First-principles data

Task: estimate the r2SCAN result for Bi$_{2}$Nb$_{5}$ (space group I4/mmm).
Answer: formation energy -0.02 eV per atom